Simulation summary

orthorhombic V2FeGa (space group Ama2, no. 40) | r2SCAN meta-GGA | nearest neighbours (V–V): 2.32 Å | nearest neighbours (V–Fe): 2.33 Å | nearest neighbours (Fe–Ga): 2.59 Å
triclinic C17H12F4O (space group P-1, no. 2) | r²SCAN+rVV10 | nearest neighbours (C–H): 1.08 Å | nearest neighbours (C–C): 1.21 Å | nearest neighbours (C–F): 1.33 Å | nearest neighbours (C–O): 1.35 Å
tetragonal Sr2Au5Ga2 (space group P4/mmm, no. 123) | r2SCAN meta-GGA | nearest neighbours (Au–Ga): 2.57 Å | nearest neighbours (Au–Au): 3.14 Å | nearest neighbours (Sr–Au): 3.14 Å
hexagonal Hf3Ir2AuAl3 (space group P-62m, no. 189) | r2SCAN meta-GGA | nearest neighbours (Au–Al): 2.62 Å | nearest neighbours (Ir–Al): 2.67 Å | nearest neighbours (Hf–Ir): 2.80 Å
tetragonal YPd7Ge2 (space group I4/mmm, no. 139) | r2SCAN meta-GGA | nearest neighbours (Pd–Ge): 2.48 Å | nearest neighbours (Y–Pd): 2.87 Å
cubic Sr6Sn2NF (space group Fm-3m, no. 225) | r²SCAN+rVV10 | nearest neighbours (Sr–N): 2.51 Å | nearest neighbours (Sr–F): 2.68 Å | nearest neighbours (Sr–Sn): 3.67 Å
tetragonal LaRhPtGa2 (space group P4/nmm, no. 129) | r2SCAN meta-GGA | nearest neighbours (Rh–Ga): 2.50 Å | nearest neighbours (Pt–Ga): 2.54 Å | nearest neighbours (La–Ga): 3.29 Å
trigonal CrUMoO6 (space group P-31c, no. 163) | r²SCAN+U | nearest neighbours (Cr–O): 1.99 Å | nearest neighbours (U–O): 2.09 Å | nearest neighbours (Mo–O): 2.14 Å
hexagonal Ra3Ir(CN)3 (space group P63/m, no. 176) | r2SCAN meta-GGA | nearest neighbours (C–N): 1.23 Å | nearest neighbours (Ir–C): 1.89 Å | nearest neighbours (Ra–N): 2.85 Å
hexagonal ThIrAl (space group P-62m, no. 189) | r2SCAN meta-GGA | nearest neighbours (Ir–Al): 2.64 Å | nearest neighbours (Th–Ir): 2.99 Å
GaSiF5 (space group Immm) | r2SCAN meta-GGA | nearest neighbours (Si–F): 1.65 Å | nearest neighbours (Ga–F): 2.50 Å
orthorhombic Fe2Ir (space group Cmcm, no. 63) | r2SCAN meta-GGA | nearest neighbours (Fe–Fe): 2.51 Å | nearest neighbours (Fe–Ir): 2.57 Å
cubic YMgIrPd (space group F-43m, no. 216) | r2SCAN meta-GGA | nearest neighbours (Mg–Ir): 2.87 Å | nearest neighbours (Y–Ir): 2.87 Å | nearest neighbours (Y–Pd): 2.87 Å
orthorhombic ZrRhSi (space group Pnma, no. 62) | r2SCAN meta-GGA | nearest neighbours (Rh–Si): 2.43 Å | nearest neighbours (Zr–Si): 2.81 Å
monoclinic ordered SnSe0.2S0.8 (space group C2/m, no. 12) | r²SCAN+rVV10 | nearest neighbours (Sn–S): 2.84 Å | nearest neighbours (Sn–Se): 2.96 Å
orthorhombic TiPdSb (space group Pnma, no. 62) | r2SCAN meta-GGA | nearest neighbours (Pd–Sb): 2.62 Å | nearest neighbours (Ti–Sb): 2.80 Å
tetragonal BaSc2As2 (space group I4/mmm, no. 139) | r²SCAN+rVV10 | nearest neighbours (Sc–As): 2.72 Å | nearest neighbours (Ba–As): 3.62 Å
hexagonal PbSe (space group P63mc, no. 186) | r²SCAN+rVV10 | nearest neighbours (Pb–Se): 2.98 Å
FeIr5 (space group Cm) | r2SCAN meta-GGA | nearest neighbours (Ir–Ir): 2.65 Å | nearest neighbours (Fe–Ir): 2.66 Å
orthorhombic La3CoBi (space group Pnma, no. 62) | r²SCAN+rVV10 | nearest neighbours (La–Co): 2.31 Å | nearest neighbours (La–Bi): 3.39 Å
Ag6MnSe4 (space group I-42m) | r2SCAN meta-GGA | nearest neighbours (Mn–Se): 2.59 Å | nearest neighbours (Ag–Se): 2.68 Å
tetragonal Ba4SbTe2 (space group I41/amd, no. 141) | r²SCAN+rVV10 | nearest neighbours (Ba–Te): 3.41 Å | nearest neighbours (Ba–Sb): 3.48 Å
monoclinic GaPO4 (space group Cc, no. 9) | r2SCAN meta-GGA | nearest neighbours (P–O): 1.53 Å | nearest neighbours (Ga–O): 1.82 Å
orthorhombic Sm3GaO6 (space group Cmc21, no. 36) | r2SCAN meta-GGA | nearest neighbours (Ga–O): 1.84 Å | nearest neighbours (Sm–O): 2.26 Å